{"compound": "the C11b MoSi2(110) / 3 atomic planes of Ta-terminated rock-salt TaN(111) / C11b MoSi2(110) junction", "system": "listed from the bottom up, matched at 3:7:3 surface cells, strained by up to 3.3%, each crystal's close-packed rows turned from the last one's by 19° then 19°", "method": "r2SCAN", "remark": "an idealized interface", "net charge per unit area of the bottom MoSi2 from Bader analysis [e/nm²]": -3.6, "net Bader charge of the TaN normalised by interface area [e/nm²]": 7.3, "net charge per unit area of the upper MoSi2 from Bader analysis [e/nm²]": -3.7}